{"compound": "TaPdTe3S", "space_group": "Cm", "system": "on the lattice of PtPdTe3S", "method": "r²SCAN+D3(BJ)", "remark": "without LO-TO splitting", "maximum zone-center phonon frequency (no LO-TO splitting) [cm^-1]": 282}